According to PBEsol+DMFT, antiperovskite Cr3PtN (remark: not the ground state) has a maximum dynamically screened moment of a d shell in the paramagnetic state of 0.804 Bohr magnetons and a largest instantaneous d-shell magnetic moment of 2.199 Bohr magnetons.
According to AM05, a Cu_Mg center in intermetallic MgFe2 (space group #227) (1 of 8 replaced) (remark: doubtful: it includes the strain energy of another functional's geometry) has a substitution energy of 0.53 eV.
At the r²SCAN level, the (11-20) face of cesium potassium cadmium antimonide CsKCd2Sb2 (space group #164) (slab thickness = 7.2 Å) shows an E_surf of 0.40 J/m².
At the BEEF-vdW level, intermetallic V2WPd12 (space group #87) shows a ΔE_f of -0.13 eV per atom.
At the PBEsol level, a Hg_Zn center in intermetallic Ba2ZnBi2 (space group #15) (1 of 6 replaced) shows a substitution energy of 0.08 eV.
At the r²SCAN level, the (010) face of IrSiTe (space group #14) (slab thickness = 9.4 Å) shows an electron affinity of 4.87 eV.
According to HSEsol, a V_La^{×} center in a sheet of LaHI2 (64 atoms per supercell) (remark: doubtful: differences from other cells or methods may come from unequal k-meshes, smearings or other settings) has a highest spin moment of any atom of 0.274 Bohr magnetons.
According to MEAM (force field), the (111) face of intermetallic CoPt3 (space group #221) (slab thickness = 11.1 Å) has an E_surf of 1.86 J/m².
At the PBEsol level, CdHg4Se2Te3 (space group #119) shows a B_0 of 45 GPa.
At the r2SCAN+D4+SOC level, the (11-20) face of BaSrNCl (space group #160) (slab thickness = 11.8 Å) shows an E_surf of 0.67 J/m².
At the optB88-vdW level, Ba substituting for Sr in SrRu2BGe2 (space group P4/mmm) (1 in 4) (remark: doubtful: it includes the strain energy of another functional's geometry) shows a substitution energy of 0.31 eV.
According to PET-OMat-S (machine-learned potential), La4Y6PdPt3 (space group P1) has a volume of 28.5 Å³/atom.
According to PBEsol, an Au_i^{×} center in intermetallic HfAuAl (space group #194) (pure-element reservoirs, 36-atom supercell) (remark: doubtful: the cell's symmetry or starting geometry may have kept it from a lower structure) has an energy of formation of 3.12 eV.
At the PET-OMat-S (machine-learned potential) level, a V_N^{×} center in barium gold nitride Ba2AuN2 (space group #2) (pure-element reservoirs, 30-atom supercell) shows an energy of formation of 1.17 eV.
According to Stillinger-Weber (force field), the cadmium mercury zinc sulfide CdHg2ZnS4 (space group #121) has a lowest zone-centre optic mode frequency (negative when imaginary) of 86.96 cm^-1.
According to PBEsol, ordered NbMo2.5W0.5 (space group #71) has a theoretical band gap E_g of 0.00 eV.
At the r²SCAN level, a Si_Bi center in intermetallic Pd2AuBi (space group #225) (1 of 8 replaced) shows a near-Fermi-level density of states (DOS, window half-width ≈ 0.4 eV) of 0.344 states/eV per atom.
At the HISS level, the (010) face of Cd4HgS3Te2 (space group #8) (slab thickness = 6.5 Å) shows an ionization energy of 6.27 eV.
At the r²SCAN level, the (100) face of lanthanum rhodium phosphide LaRh2P2 (space group #129) (slab thickness = 10.4 Å) shows a vacuum work function of 3.87 eV.
According to r2SCAN+SOC, Zr4AlC3 (space group P63/mmc) has a near-Fermi-level density of states (DOS, window half-width ≈ 0.4 eV) of 0.234 states/eV per atom.
At the SevenNet-l3i5 (machine-learned potential) level, AlIn2Ga3As2Sb4 (space group #21) shows a highest zone-center phonon frequency of the computed cell of 212.8 cm^-1.
According to PBEsol, the (110) face of intermetallic Ta2Ru (space group #123) (slab thickness = 9.0 Å) has an E_surf of 2.65 J/m².
In the lab, ZrO2 (phase not stated) shows a band gap of 5.6 eV. According to vdW-DF-C09, rutile-type ZrO2 has a theoretical band gap E_g of 3.47 eV.
At the HSE12s level, Sn2Ge6Se7Te (space group #6) shows a theoretical largest spacing between adjacent energy levels near the Fermi level of 1.146 eV and a theoretical E_gap (HOMO-LUMO) of 1.146 eV.
At the HSE06 level, a 2D sheet of ZnPS3 shows an electron affinity of 2.90 eV.
At the LDA level, ZrNi2Sn (space group P63/mmc) (remark: doubtful: it includes the strain energy of another functional's geometry) shows a ΔE_f of -0.50 eV per atom.
Experiment gives Cu2SnTe3 (phase not stated) a formation enthalpy of -118.7 kJ/mol (298 K, EMF). At the LDA level, the copper tin telluride Cu2SnTe3 (space group #44) (remark: doubtful: it includes the strain energy of another functional's geometry) shows a ΔE_f of -0.07 eV per atom.
According to MACE-MPA-0 (machine-learned potential), La6CN2O3 (space group #12) has a B_0 of 111 GPa.
According to r²SCAN, a Fe_Ru center in intermetallic Ta3Ru (space group #223) (1 of 8 replaced) has a cell length a of 5.124 angstrom, a mean dopant–neighbour distance over the 12 closest atoms of 2.842 angstrom and a lattice volume change on a per-atom basis of -0.593 %.
At the PBEsol+SOC level, the (100) face of UPS (space group #129) (slab thickness = 5.6 Å) shows a net magnetization of 0.57 μB/atom.
According to mBEEF, a V_C^{×} center in Al4CN2O (space group #121) (40 atoms per supercell) has a net spin magnetization integrated over the cell of 2 Bohr magnetons and a highest spin moment of any atom of 0.083 Bohr magnetons.
According to PBEsol, a Ba_i^{×} center in barium chromium sulfide Ba3Cr2S6 (space group #167) (pure-element reservoirs, 44-atom supercell) (remark: not the ground state) has an energy of formation of 0.84 eV.